Simulation summary

compound, method, remark, "surface reaction energy ΔE, each adsorbate in its own cell [eV]"
elementary step cyclo[C(CH2CH3)CH2CH2CH2CHCH]* → cyclo[C(CH2CH3)CH2CH2CHCHCH]* + H* on the Mo(110) surface, RPBE//rev-vdW-DF2, not checked against measurements, -0.49
RuF2* + H* -> RuF* + HF* on Ru (0001), r2SCAN+rVV10//rev-vdW-DF2, this method puts whole depositions too far uphill, 0.53